Simulation summary

Compound & Symmetry & Case & Theory & E_form [eV] \\
\hline
intermetallic V15W & #65 & neutral missing vanadium atom (site 1 of 7), tungsten-rich, 32 atoms/cell & r²SCAN+SOC & 2.97 \\